Calculated properties

formula, space group, functional, remark, hole mass (harmonic mean over directions) [m_e]
NaHgInBr6, "P312, trigonal", r²SCAN, doubtful, 1.446